{"formula": "In2GeSe4", "sg": "I222", "xc": "HSE06", "computed band gap Eg [eV]": 1.57}